Q: What does HSE give for neutral H at an interstitial site in MoReV2S8 (No. 25) (24-site supercell, all Δμ = 0 relative to the elemental phases) (remark: doubtful: it includes the strain energy of another functional's geometry)?
A: The formation energy is -0.1 eV.

Q: What does GGA-PBEsol give for the (100) surface of Pr2O2Te (I4/mmm) (4.0 Å film)?
A: The surface energy σ is 0.8 J m⁻².

Q: What does PET-OMat-S (machine-learned potential) give for the (001) surface of FeCo2 (C2/m) (4.0 Å film)?
A: The surface energy σ is 2.2 J m⁻².

Q: What does GGA-PBEsol give for NaMoIn2F6 (P4/mmm)?
A: The net spin moment is 0.3 Bohr magnetons per atom.

Task: estimate the HSE result for Na3Ba3PBi2(10-10) (No. 189) (21.7 Å thick film).
Answer: electron affinity χ 2.4 eV

Q: What does MACE-MPA-0 (machine-learned potential) give for Ni4Zr3Ge4 (No. 71)?
A: The Hill shear modulus is 88.23 GPa, the E_Hill is 223.5 GPa, the ν_H is 0.266, the longitudinal sound velocity v_l (polycrystalline) is 5.925 km/s, the shear sound speed (polycrystalline) is 3.344 km/s and the Θ_D (elastic) is 446.2 K.

Task: estimate the GGA-PBEsol result for a substitutional Sb impurity at the Te site in Cs2TeI4 (No. 139) (substitution level 1/4).
Answer: substitution energy 0.2 eV

Task: estimate the vdW-DF result for a substitutional Lu impurity at the Ti site in tetragonal strontium titanium trioxide (No. 140) (substitution level 1/8) (remark: doubtful: it includes the strain energy of another functional's geometry).
Answer: substitution energy 2.3 eV

Q: What does r²SCAN give for Ni4Co5Ru (No. 6)?
A: The cell length a is 4.302 Å, the b is 4.058 Å, the lattice parameter c is 6.659 Å and the angle between the a and c axes of the conventional cell is 108.7 degrees.

Task: estimate the r²SCAN result for a substitutional Nb impurity at the vanadium site (6-fold site) in Ni6V7 (No. 166) (substitution level 1/28).
Answer: cell length a 4.655 Å, lattice parameter c 24.96 Å, avg. dopant–NN distance (6 neighbors) 2.446 Å and relative change in volume per atom 0.916 %

Q: What does GGA-PBEsol give for PdScMg2 (No. 63)?
A: The average DOS within approximately ±0.4 eV of the Fermi level is 0.641 states/eV per atom.

Task: estimate the r²SCAN result for iron distannide (FeSn2) (No. 69).
Answer: average DOS within approximately ±0.4 eV of the Fermi level 0.401 states/eV per atom and highest spin moment of any atom 2.515 Bohr magnetons
When FeSn2 (tetragonal, I4/mcm) is measured, the ordered moment is 1.6 μB (for Fe, neutron diffraction).